Computed values

| crystal | space group | method | enthalpy of mixing ΔH_mix from the I-4m2 end members NbRhPtZn and VRhPtZn [meV atom⁻¹] | Hill-averaged Poisson ratio | polycrystalline longitudinal elastic wave velocity v_l [km s⁻¹] | transverse wave speed c_T in a polycrystalline solid [km s⁻¹] | elastic-constant Debye temperature T_D [K] |
|---|---|---|---|---|---|---|---|
| orthorhombic NbVRh2Pt2Zn2 | C222 | HSE06 hybrid DFT | -8.316 | 0.315 | 5.169 | 2.687 | 368.1 |